Calculated properties

DFT-HSE06 run on N_Ge–H complex near the Ge(001)/GeO2 interface, distance from interface 1 into the Ge: 4.0 Å (remark: one site in one model; shallow levels aren't counted) finished: charge state of lowest formation energy with E_F at the germanium valence band edge = 0.00 e, stable charge state at the Ge CBM = -2 e